Computed values

With PBEsol, we obtain for trigonal Sn3As2Se6 (P-3) a density of states within about 0.4 eV of the Fermi level of 0.251 states/eV per atom.
Calculations on tetragonal Zr2MoSi2 (P4/mbm) with HSE06 yield an energy of formation of -0.90 eV/atom.
Calculations on Fe2Ni3Cu (P4/mmm) with PBEsol yield a net moment of 1.10 μB/atom.
With WC, we obtain for a (100) slab of monoclinic Cd6S5Te (C2) (12.6 Å film) an ionization energy of 5.58 eV.
With HSE06, we obtain for a (110) slab of tetragonal TiNb2Ru3 (P4/mmm) (10.7 Å film) a work function of 4.50 eV.
With TASK, we obtain for a (10-10) slab of trigonal Pb2CdSe2Te (P-3m1) (11.1 Å film) an ionization energy of 5.00 eV.
Calculations on a (100) slab of tetragonal HfPt2Si2 (I4/mmm) (3.9 Å film) with PBEsol yield a surface energy of 1.65 J/m2.
With r2SCAN, we obtain for a (001) slab of orthorhombic AgInBi (Immm) (11.7 Å film) a mean distance to the nearest neighbour of 2.952 Å, a distance between the film's outermost nuclei of 10.27 Å and a shortest distance between two atoms of 2.886 Å.
With PBEsol, we obtain for rhombohedral HgZn2S2Se (R3m) an energy of formation of -0.54 eV/atom.
With HSE06, we obtain for a Pd-on-Ru substitution (Pd_Ru) in tetragonal Nb4VRu (P4/mmm) (1 in 4) a density of states within about 0.4 eV of the Fermi level of 0.739 states/eV per atom.
With HSE06, we obtain for a neutral H interstitial in Cu6InO8Cl (Fm-3m) (32-atom cell) a density of states within about 0.4 eV of the Fermi level of 0.337 states/eV per atom.
With r2SCAN, we obtain for orthorhombic Co2Cu5Al (Pmm2) a volume of 11.7 Å³/atom.
Calculations on a (001) slab of monoclinic lithium monoarsenide (P21/c) (9.4 Å film) with WC yield a calculated smallest direct gap of 1.222 eV.
With PBEsol, we obtain for monoclinic FrRbK2Br3Cl (Pm) a bulk modulus of 15 GPa.
Calculations on 1T-titanium disulphide with rVV10 yield a density of states within about 0.4 eV of the Fermi level of 0.252 states/eV per atom.
Calculations on a thin film exposing the (11-20) face of PtNiO2 (about 7 Å thick (on the ordered crystal's own axes), with Cr for the outermost Ni) with HSE06 yield a net moment of 0.45 μB/atom.
With r2SCAN, we obtain for monoclinic RhNi3Cu3 (Cm) a volume of 11.6 Å³/atom.
With HSE06, we obtain for monoclinic Tl5BiSe4 (C2/m) a shortest distance between two atoms of 2.944 Å.
Calculations on a Ga-on-Si substitution (Ga_Si) in tetragonal La4Si2Sb (I-42d) (1 in 8) with r2SCAN yield a substitution energy of 0.43 eV.
With rVV10, we obtain for a 2D form of monoclinic diantimony trisulfide (P21/c) (4 layers) an ionization energy of 5.70 eV.
Calculations on tetragonal VMo8 (I4/mmm) with r2SCAN yield a density of states within about 0.4 eV of the Fermi level of 0.575 states/eV per atom.
With WC, we obtain for a (0001) slab of hexagonal IrZn2Ge (P63/mmc) (8.2 Å film) a density of states within about 0.2 eV of the Fermi level of 0.245 states/eV per atom.
Calculations on a (100) slab of orthorhombic MgNb2S4 (Pnnm) (14.3 Å film) with MACE-MPA-0 (machine-learned potential) yield a surface energy of 1.23 J/m2.
Calculations on a Mo-on-Zr substitution (Mo_Zr) (11-fold site) in hexagonal Zr2Sn (P63/mmc) (1 in 24) with r2SCAN yield a lattice constant a of 5.039 Å, a lattice constant c of 5.970 Å, a mean distance from the doped site to its 11 nearest neighbours of 3.063 Å and a change in volume per atom of -0.948 %.